Simulation summary

Q: What does DFT (r2SCAN) give for an O atom (bonded to 2 In and 1 Zn; 3.25 Å from the defect) at interstitial H (charge -1; as H on metal; nearest metals In at 1.8 Å, In at 1.9 Å, Zn at 2.6 Å, Ga at 2.8 Å and In at 3.4 Å) in low-density amorphous structure of InGaZnO4 at 5.24 grams per cubic centimetre (remark: not checked against measurements; a learned potential made the glass; usually not the lowest form at this charge; includes a lasting rearrangement of the glass; without the cell's charged background, about 0.2 eV higher per unit of positive charge; with the core hole its sign may differ)?
A: The initial-state O 1s binding-energy shift (relative to its element's mean in the defect-free film) is -0.44 eV and the initial-state O 1s binding-energy shift (relative to the same atom without the defect) is -0.12 eV.